formula; space group; method; remark; formation energy [eV per atom]
TiZn; P-6m2; PW91; doubtful: it includes the strain energy of another functional's geometry; -0.01
GeTaCSn; P3m1; rev-vdW-DF2; -; 0.59
GaB3N3P; P3m1; r2SCAN+D3(BJ); -; 0.05
Cd2MgSSe2; I-4m2; DFT (LDA); doubtful: it includes the strain energy of another functional's geometry; -0.79